First-principles data

According to detailed balance with unit sticking on r2SCAN+rVV10//rev-vdW-DF2, adsorbed CH2CCCCH2 on Co/Si-terminated CoSi2(110) (remark: the same calculation in rev-vdW-DF2 missed its lab check on binding energies) has a log10(k_des/s⁻¹) at 200 °C of -19.3, a log10(k_des/s⁻¹) at 300 °C of -12.5 and a log10(k_des/s⁻¹) at 400 °C of -7.8.
According to detailed balance with unit sticking on rev-vdW-DF2, Ir(cod)Cp adsorbed on Ir(211) (cod: 1,5-cyclooctadiene) (remark: this method missed its lab check on binding energies) has a log10(k_des/s⁻¹) at 200 °C of -4.4, a log10(k_des/s⁻¹) at 300 °C of -0.5 and a log10(k_des/s⁻¹) at 400 °C of 2.2.
According to detailed balance with unit sticking on rev-vdW-DF2, Rh(EtCp)(cod) adsorbed on Rh(211) (cod: 1,5-cyclooctadiene) (remark: this method missed its lab check on binding energies; some starts fell apart, so it may be short-lived) has a log10(k_des/s⁻¹) at 200 °C of -16.5, a log10(k_des/s⁻¹) at 300 °C of -10.3 and a log10(k_des/s⁻¹) at 400 °C of -6.0.
According to detailed balance with unit sticking on optB88-vdW//rev-vdW-DF2, Al(Me-amd)Cl2 adsorbed on Al/Rh-terminated RhAl(110) (Me-amd: N,N'-dimethylacetamidinate) (remark: the same calculation in rev-vdW-DF2 missed its lab check on binding energies) has a log10(k_des/s⁻¹) at 200 °C of 1.5, a log10(k_des/s⁻¹) at 300 °C of 4.8 and a log10(k_des/s⁻¹) at 400 °C of 7.1.
At the detailed balance with unit sticking on rev-vdW-DF2 level, HCl adsorbed on C49 TiSi2(021) with Si termination (a < c < b setting) (remark: this method missed its lab check on binding energies) shows a log10(k_des/s⁻¹) at 200 °C of 11.9, a log10(k_des/s⁻¹) at 300 °C of 12.2 and a log10(k_des/s⁻¹) at 400 °C of 12.4.
According to detailed balance with unit sticking on optB88-vdW//rev-vdW-DF2, surface-bound CH4 on (210)-oriented HfSi (silicon termination, axial lengths b < c < a) (remark: the same calculation in rev-vdW-DF2 missed its lab check on binding energies) has a log10(k_des/s⁻¹) at 200 °C of 11.3, a log10(k_des/s⁻¹) at 300 °C of 11.7 and a log10(k_des/s⁻¹) at 400 °C of 12.0.
According to detailed balance with unit sticking on rev-vdW-DF2, Mo(N(CH3)2)4 adsorbed on Si-terminated hexagonal MoSi2(10-11) (remark: this method missed its lab check on binding energies) has a log10(k_des/s⁻¹) at 200 °C of -1.8, a log10(k_des/s⁻¹) at 300 °C of 2.5 and a log10(k_des/s⁻¹) at 400 °C of 5.6.
At the detailed balance with unit sticking on optB88-vdW//rev-vdW-DF2 level, CH3NCH2(ads) on Cu(111) (remark: the same calculation in rev-vdW-DF2 missed its lab check on binding energies) shows a log10(k_des/s⁻¹) at 200 °C of 8.4, a log10(k_des/s⁻¹) at 300 °C of 9.7 and a log10(k_des/s⁻¹) at 400 °C of 10.6.